Simulation summary

Calculations on the gas-phase dissociative electron attachment e⁻ + ZnMeCl → ZnCl + CH3⁻ with ωB97M-V//ωB97X-D3(BJ) (remark: not checked against measurements) yield a 0 K thermochemical limit for the reaction of 3.18 eV.
With ωB97M-V//ωB97X-D3(BJ), we obtain for the VBr3⁺ + Br + 2e⁻ channel in electron ionization of gaseous VBr4 (remark: not checked against measurements) a 0 K thermochemical limit for the reaction of 11.31 eV.
With ωB97M-V//ωB97X-D3(BJ), we obtain for the gas-phase dissociative electron attachment e⁻ + ZnMe(CH2SiMe3) → ZnMe⁻ + CH2SiMe3 (remark: not checked against measurements) a 0 K thermochemical limit for the reaction of 2.40 eV.
With PBE0-D3(BJ)//ωB97X-D3(BJ), we obtain for the CF2Br⁺ + Cl + 2e⁻ channel in electron ionization of gaseous CF2ClBr a 0 K thermochemical limit for the reaction of 11.75 eV.
With B2GP-PLYP-D3(BJ)//ωB97X-D3(BJ), we obtain for the gas-phase dissociative ionization e⁻ + Ni(CO)3(NMe3) → Ni(CO)3 + NMe3⁺ + 2 e⁻ (remark: not checked against measurements) a 0 K thermochemical limit for the reaction of 8.96 eV.
With B2GP-PLYP-D3(BJ)//ωB97X-D3(BJ), we obtain for H⁻ formation from gaseous AlH(OH) by electron-induced ion-pair dissociation, leaving Al(OH)⁺ (remark: not checked against measurements) a 0 K thermochemical limit for the reaction of 9.80 eV.
With r2SCAN-D4//ωB97X-D3(BJ), we obtain for the FeBr(CO)4⁺ + Br + 2e⁻ channel in electron ionization of gaseous FeBr2(CO)4 (remark: not checked against measurements; a ground state's spin is unsure) a 0 K thermochemical limit for the reaction of 10.27 eV.
With PBE0-D3(BJ)//ωB97X-D3(BJ), we obtain for O⁻ formation from gaseous As(O)H by electron-induced ion-pair dissociation, leaving AsH⁺ (remark: not checked against measurements) a 0 K thermochemical limit for the reaction of 12.67 eV.